First-principles data

At the LAK on r²SCAN geometries level, a Ga atom (bonded to 4 O; 3.69 Å from the defect) at an O vacancy (charge +2; the missing O was bonded to 2 In and 1 Ga; nearest metals In at 2.1 Å, Ga at 2.4 Å, In at 2.8 Å, In at 3.1 Å and In at 3.5 Å) in a-InGaO (In:Ga = 3:1) (remark: such values missed their lab check; a learned potential made the glass; includes a lasting rearrangement of the glass; the sign means little, as η is near 1) shows a quadrupole coupling C_Q of ⁷¹Ga of -11.9 MHz.
According to transition-state theory on optB88-vdW//r²SCAN+rVV10, the reaction [C4H9S]* + MoO2Cl2 → Cl* + [C4H9S]MoO2Cl at a full inhibitor layer of butanethiol (bound by BuSH + OH* → C4H9S* + H2O; 3.3 per nm²), less one molecule per cell, on amorphous HfO2 with 6.7 OH/nm² (surface cell area 1.19 nm², p = 10 Pa) (remark: not checked against measurements; from a constrained structure, not a true saddle; one patch of a glass that a learned potential made; the constraint may raise the top; with estimated vibrations) has a log10 of the net rate per site in s⁻¹, ignoring competing reactions (250 °C) of 3.6, a log10 of the net rate per site in s⁻¹, ignoring competing reactions (400 °C) of 3.8 and a log10 of the net rate per site in s⁻¹, ignoring competing reactions (550 °C) of 3.4.
According to DFT-r2SCAN, Cu_Hf in ordered Hf0.5Zr0.5O2 [Pc] (ordered alloy, ground-state structure in each charge state) (remark: not checked against measurements) has a lowest principal value of the elastic dipole (positive if it expands the crystal) (charge -3, Fermi level at the valence band top) of 4.2 eV, a middle principal value of the elastic dipole (positive if it expands the crystal) (charge -3, Fermi level at the valence band top) of 13.5 eV and a highest principal value of the elastic dipole (positive if it expands the crystal) (charge -3, Fermi level at the valence band top) of 16.4 eV.
According to r²SCAN on rescaled PBEsol geometries, a freestanding 1.78-nm-thick (0001)-oriented thin film of cobalt (Co) [P63/mmc] (9-layer slab at 300 K, current in the [11-20] direction) (remark: not checked against measurements) has a ballistic conductance per width (Fermi level shifted by -0.2 eV) of 22.6 G₀/nm, a ballistic conductance per width (Fermi level shifted by -0.1 eV) of 23.6 G₀/nm, a ballistic conductance per width (Fermi level shifted by +0.1 eV) of 25.6 G₀/nm and a ballistic conductance per width (Fermi level shifted by +0.2 eV) of 25.5 G₀/nm.
At the DFT-r2SCAN level, an In atom (with a share of the trapped electrons; neighbours O at 2.07, 2.12, 2.20, 2.39 and 2.51 Å; nearest metal In at 2.87 Å; 1.84 Å from the defect) at an O vacancy (charge 0; the missing O was bonded to 4 In; nearest metals In at 1.6 Å, In at 1.8 Å, In at 2.2 Å, In at 2.5 Å and In at 3.6 Å) in amorphous-phase In2O3 (remark: a learned potential made the glass) shows a gain of s electrons in the atom's sphere (relative to the same atom without the defect) of 0.07.
At the ωB97M(2)//PBE0-D3(BJ) level, the gas-phase reaction [BH2(OtBu)]2 → 2 BH2(OtBu) (remark: not checked against measurements) shows a dissociation enthalpy at 298 K of 47.2 kJ/mol.
According to PBE0-D3(BJ)//ωB97X-D3(BJ), the gas-phase ion-pair formation e⁻ + SeMe(iPr) → SeMe⁻ + iPr⁺ + e⁻ (remark: not checked against measurements) has a thermochemical threshold energy at 0 K of 8.16 eV.
According to r²SCAN+rVV10, the reaction Si-C + HCl → Si-Cl + H-C of one molecule with one Si-C bond in bridged organosilica glass (SiCOH) with 25% CH2 and 75% O bridges (simulated as Si32C16O48H32) (at one 1.9 Å bond picked for a low product, with the attacked Si bonded to 1 O and 3 C, and the leaving C to 2 H and 2 Si at angles of 108°, 109° and 117° to the bond, with the molecule beside it, before it reacts) (remark: the glass is a bond-switching model) has a Bader charge of the attacked Si of 2.92 e, a Bader charge of the leaving C of -1.44 e, a Bader charge of the molecule's Cl of -0.42 e and a Bader charge of the transferred H of 0.40 e.
According to LAK ΔSCF on r²SCAN geometries, an In atom (with a share of the trapped electrons; neighbours O at 2.02, 2.21 and 2.32 Å; nearest metal Zn at 2.43 Å; 2.98 Å from the defect) at an O vacancy holding one H (charge -1; as H on metal; the missing O was bonded to 3 In and 1 Ga; nearest metals Ga at 1.9 Å, In at 2.6 Å, In at 2.7 Å, In at 3.1 Å and Ga at 3.2 Å) in low-density amorphous InGaZnO4 (5.53 g/cm³) (remark: not checked against measurements; a learned potential made the glass; metals trap two of the electrons, and in HSE06 such forms are almost never as stable as charge +1; includes a lasting rearrangement of the glass; without the cell's charged background, about 0.2 eV higher per unit of positive charge) has a core-level In 3d binding-energy shift (relative to its element's mean in the defect-free film) of -0.32 eV.
At the harmonic transition-state theory on rev-vdW-DF2 level, the reaction SiClN(CH3)2* → N(CH3)2* + SiCl* on Si-terminated C49-TiSi2(021) (axes a < c < b) (remark: this method missed its lab check on barriers) shows a log10 of the forward rate constant in s⁻¹ (200 °C) of 10.6, a log10 of the forward rate constant in s⁻¹ (300 °C) of 11.1, a log10 of the forward rate constant in s⁻¹ (400 °C) of 11.4 and a log10 of the backward rate constant in s⁻¹ (300 °C, per site at unit coverages) of 7.3.
According to r²SCAN+rVV10, HfCp2Me2 adsorbed on β-Si3N4(0001) with 6.0 F and 6.0 NH per nm² (molecular adsorbate, areal density 0.67 nm⁻²) (remark: at best metastable, as a reacted form is lower in r2SCAN+rVV10) has a shortest nonbonded distance from adsorbate H to surface F of 2.39 Å and a largest change in Hf-C bond length on adsorption of 0.031 Å.
At the HSE06 (partly with r²SCAN force constants) + T-matrix and Boltzmann transport level, Se_N in gallium(III) nitride (GaN) (defect charge +1, conc. 1E20 cm-3, temp. 300 K, relaxation-time approx., w/o free-carrier scattering) (remark: the same calculation in r2SCAN missed its lab check on dopants that give free carriers; the defect's scattering is probably a little low) shows a phonon frequency (below which 50% of the heat is carried) of 2.0 THz and a phonon mean free path (below which 50% of the heat is carried) of 850 nm.
According to ωB97M-V/C-PCM//B3LYP-D4, the reaction of WO2(OH)–OWO2OH (model compound for WO3) with HF and the H3O⁺ ion that cleaves the W–O linkage in water (pathway with the new ligand coordinating to the metal first, 3 additional explicit waters, preformed etchant complex at 1 mol/L) (remark: this method missed its lab check; includes the metal's uptake of water; the metal may hold too few waters; forms with a further bridge, which can be much lower, were left out) has a Gibbs energy of the reactant complex relative to the separated reactants (25 °C) of 29.4 kJ/mol, a Gibbs energy of the first transition state relative to the separated reactants (W-F forms and H transfer, 25 °C) of 27.7 kJ/mol, a Gibbs energy of the first intermediate relative to the separated reactants (with the bond whole and a new group other than water on the metal, 25 °C) of -83.9 kJ/mol, a Gibbs energy of the second transition state relative to the separated reactants (H transfer, 25 °C) of -52.6 kJ/mol, a Gibbs energy of the second intermediate relative to the separated reactants (with the bond whole and a new group other than water on the metal, 25 °C) of -69.8 kJ/mol and a Gibbs energy of the third transition state relative to the separated reactants (W-O breaks, 25 °C) of -28.8 kJ/mol.
According to rev-vdW-DF2//r²SCAN+rVV10, the reaction [C6H5N]H* + Ru(EtCp)(dmpd) → [C6H5N]Ru(EtCp)* + Hdmpd (Ru(EtCp)(dmpd) = (2,4-dimethylpentadienyl)(ethylcyclopentadienyl)ruthenium) at a full inhibitor layer of aniline (bound by aniline → C6H6N* + ½ H2; 4.5 per nm²), less one molecule per cell, on clean (100)-oriented TiN surface (1.78 nm² supercell) (remark: not checked against measurements; from a constrained structure, not a true saddle) has a transition-state energy (relative to the separated reactants) of 4.27 eV.
At the HSE06-D3(BJ)//r²SCAN+rVV10 level, the reaction O-H* + AlHMe2 → O-AlMe2* + H2 (first ligand exchange) on OH-terminated α-cristobalite SiO2(101) with 4.9 OH nm⁻² as single silanols (1.63 nm² supercell) shows a theoretical gap of the thin slab with its surface states (before the step) of 7.75 eV, a highest occupied level of the slab (before the step, relative to vacuum) of -9.19 eV, a lowest unoccupied level of the slab (before the step, relative to vacuum) of -1.44 eV, a theoretical gap of the thin slab with its surface states (at the transition state) of 6.18 eV, a theoretical gap of the thin slab with its surface states (after the step, with any gaseous product gone) of 5.61 eV and a highest occupied level of the slab (after the step, with any gaseous product gone, relative to vacuum) of -7.12 eV.
At the r²SCAN-D4/SMD//B3LYP-D4 level, the wet-etch reaction in which aqueous F⁻ breaks the Ge-H bond of a Ge(GeH3)2(SiH3)-H cluster modeling SiGe (3 more waters included explicitly, 1 mol dm⁻³ etchant, proceeds directly with no adduct) (remark: this method missed its lab check; ωB97M-V's barriers for Ge and SiGe are far above those from measured etch rates) shows a Gibbs energy barrier at 25 °C (largest rise from the reactants or any minimum reached first) of 157.2 kJ/mol and a log10 of the Eyring rate per bond in s⁻¹ (25 °C, 1 mol/L of etchant) of -14.7.
At the optB88-vdW//rev-vdW-DF2 level, AlHCl2 on the Al/Co-terminated (110) surface of CoAl (remark: the same calculation in rev-vdW-DF2 missed its lab check on binding energies) shows a harmonic free energy of adsorption at 10 Pa (200 °C) of -1.42 eV, a harmonic free energy of adsorption at 10 Pa (300 °C) of -1.17 eV and a harmonic free energy of adsorption at 10 Pa (400 °C) of -0.93 eV.
At the CCSD(T) with measured sublimation enthalpies and rev-vdW-DF2's formation energy of the solid level, the reaction Ni(acac)2(g) + SiH2Cl2(g) → NiSi(s) + 3 C2H2(g) + 4 CO(g) + 4 H2(g) + 2 HCl(g) (acac: acetylacetonate) shows a reaction enthalpy at 298 K of 10.50 eV.
At the rev-vdW-DF2 level, the reaction CH2NH2* → CH2NH* + H* on Cu(111) (remark: this method missed its lab check) shows an activation barrier from the adsorbed reactant of 1.15 eV.
According to optB88-vdW//rev-vdW-DF2, the surface reaction Ta(NH3)F4(ads) → Ta(NH2)(HF)F3(ads) on N-terminated ε-TaN(10-11) (remark: the same calculation in rev-vdW-DF2 missed its lab check; only an estimate, as no saddle converged) has an activation barrier from the adsorbed reactant of 2.30 eV.
According to RPBE//rev-vdW-DF2, the conversion of (acac)Al(CH3CH(CH2)CH3)2* to (acac)Al(CH3CH(CH2)CH3)* plus CH3CH(CH2)CH3* on IrAl(110) terminated by both Al and Ir atoms (acac: acetylacetonate) (remark: DFT didn't follow the whole path) has an energy of the transition state relative to the gas-phase reactant of 1.48 eV.
At the DFT-PBEsol level, the 8-formula-unit anatase TiO2 supercell with 1 S substituted for O (stress-free, space group P1, the ideal anatase cell's axes a ≤ b) (remark: not checked against measurements; functionals give different space groups; the cell is polar, so this may be a frozen ferroelectric's response; includes local shifts around the defects) shows an ionic polarization from formal charges of 14.2 μC/cm².
At the ωB97X-D3(BJ) level, the metathesis reaction SiBr4 + SiH3N(CH3)2 → SiBr3N(CH3)2 + SiH3Br in the gas phase shows a Si-N distance (new bond in the first product) of 1.69 Å, a Si-N Mayer bond order (new bond in the first product) of 1.29, a Hirshfeld charge on the Si in the first product of 0.32 e, a Si-Br distance (new bond in the second product) of 2.21 Å, a Si-Br Mayer bond order (new bond in the second product) of 1.13 and a Hirshfeld charge on the Si in the second product of 0.31 e.
According to optB88-vdW//rev-vdW-DF2, the CH3C(C)C(CH3)O* + O* → CH3C(C)C(CH2)O* + OH* step on the (0001) surface of Ru (remark: the same calculation in rev-vdW-DF2 missed its lab check; the barrier may be too low, as DFT didn't follow the whole path) has an activation barrier from the separately adsorbed reactants of 1.28 eV.
According to r²SCAN-D4//ωB97X-D3(BJ), the gas-phase dissociative ionization e⁻ + SnMe3I → SnMe3⁺ + I + 2 e⁻ (remark: not checked against measurements) has a thermochemical threshold energy at 0 K of 9.41 eV.
At the RPBE on r²SCAN geometries level, Rh substituted at the Ru position in non-crystalline Ru50Ti50 (avg. over sites) (remark: not checked against measurements; a learned potential made the glass; sites were chosen for an easy hop of the host's atom) shows a binding energy to a neighbouring Ru vacancy (positive if they attract) of 0.06 eV and a barrier to hop into a neighbouring Ru vacancy of 0.50 eV.
According to DFT-r2SCAN, an O atom (bonded to 1 In, 1 Ga and 1 Zn; to 1 In, 2 Ga and 1 Zn without the defect; 2.27 Å from the defect) at an O vacancy (charge +2; the missing O was bonded to 1 Ga and 3 Zn; nearest metals Zn at 2.2 Å, Zn at 2.4 Å, Ga at 2.7 Å, Zn at 2.9 Å and In at 3.5 Å) in amorphous indium gallium zinc oxide with an atomic ratio of In:Ga:Zn = 1:2:1 (remark: not checked against measurements; a learned potential made the glass; without the cell's charged background, about 0.2 eV higher per unit of positive charge; with the core hole its sign may differ) has an initial-state O 1s binding-energy shift (relative to its element's mean in the defect-free film) of -0.60 eV and an initial-state O 1s binding-energy shift (relative to the same atom without the defect) of -0.20 eV.
At the rev-vdW-DF2 level, PH3 on the Co/Si-terminated (100) surface of CoSi (remark: this method missed its lab check) shows an adsorption energy (negative if bound) of -1.66 eV.
At the rev-vdW-DF2//r²SCAN+rVV10 level, SiMe4 adsorbed on a free monolayer of MoS2, with one top S in 16 missing (coverage 0.72 per nm², intact) (remark: not checked against measurements) shows an adsorption energy (negative if bound) of -0.40 eV.
At the scalar-relativistic CCSD(T) level, the isolated neutral Co–Cs diatomic system (zero of energy at infinitely separated atoms, lowest electronic state obtained) (remark: not checked against measurements) shows an interaction energy (1 Å apart) of 153.9 eV, an interaction energy (1.1 Å apart) of 95.41 eV, an interaction energy (1.2 Å apart) of 60.09 eV, an interaction energy (1.3 Å apart) of 38.16 eV, an interaction energy (1.4 Å apart) of 24.27 eV and an interaction energy (1.5 Å apart) of 15.37 eV.
At the PBE0-D3(BJ) level, gaseous ScCp3 shows a shortest Sc-C distance (centre to ligand) of 2.517 Å, a longest Sc-C distance (centre to ligand) of 2.638 Å, an intrinsic atomic orbital charge on the central Sc of 1.33 e and a Bader charge on the central Sc of 1.83 e.
According to ωB97M-V//ωB97X-D3(BJ), Sn(NH2)2⁻(g) → Sn(NH2)⁻(g) + NH2(g) (remark: not checked against measurements) has a dissociation energy at 0 K of 2.77 eV.